{"compound": "N₆Ta₃Y", "space_group": "P2₁/m", "method": "LDA", "mean atomic volume [A^3/atom]": 10.9}
{"compound": "Li5InSn", "space_group": "R3m", "system": "(10-11) surface", "method": "r²SCAN", "specific surface energy [J m-2]": 0.59}
{"compound": "arsenopyrite-type AsFeTe", "system": "neutral missing Te atom, Te-rich conditions", "method": "r2SCAN+rVV10", "E_form [eV]": 3.04}
{"compound": "chalcopyrite magnesium silicon arsenide", "system": "(110)-oriented surface", "method": "the study of adsorption in HSE06+D4 (starting from r2SCAN's structures)", "energy of adsorption of CO from the D4-corrected HSE06 hybrid functional [eV]": -0.60}
{"compound": "P₄SiSnZn₂", "space_group": "I4̄", "system": "element: Sn", "method": "r²SCAN", "range of ¹¹⁹Sn Mössbauer isomer shifts across sites [mm/s]": 0.00, "peak separation of the ¹¹⁹Sn quadrupole doublet [mm/s]": 0.10}
{"compound": "Mg₅Se₂Te₃", "space_group": "I4̄m2", "method": "r²SCAN", "mean atomic volume [A^3/atom]": 30.6}
{"compound": "CsGaS3", "space_group": "P21/c", "method": "r²SCAN", "total (electronic + ionic) dielectric constant ε0 for screening of a point charge": 8.1}
{"compound": "As₄CeFe₄Na", "space_group": "Cmmm", "method": "r²SCAN", "ΔHf [eV per atom]": -0.51}
{"compound": "GaLa₂Pt₃Si₄", "space_group": "P4̄m2", "system": "(113)-oriented surface", "method": "r²SCAN", "specific surface energy [J m-2]": 1.37}
{"compound": "SeTe₄Zn₅", "space_group": "P3m1", "method": "DD-RSH-CAM with spin-orbit coupling", "calculated energy band gap [eV]": 1.65}
{"compound": "B₂Mo₂Ti", "space_group": "P4/mbm", "system": "(201)-oriented surface", "method": "r²SCAN", "specific surface energy [J m-2]": 3.03}
{"compound": "Mg₄SSe₂Te", "space_group": "P4̄m2", "method": "r2SCAN+rVV10", "mean atomic volume [A^3/atom]": 26.8}